* CsZr₂Ti₃NbO₁₃ in No. 2: r2SCANh, of the electrons alone, at long wavelengths refractive index 1.814, birefringence 0.410